DFT results

BCl3 + Al(C2H5)3 → BCl2CH2CH3 + Al(C2H5)2Cl TS (ligand exchange, gas phase), singlet path by ωB97X-D3(BJ) → breaking B–Cl bond length 1.81 Å, Mayer bond order of the scissile boron–chlorine bond 1.06, breaking Al–C bond length 2.00 Å, Mayer bond order of the scissile aluminum–carbon bond 0.89, d(B–C) of the forming bond 2.57 Å, Mayer bond order of the forming B-C bond 0.17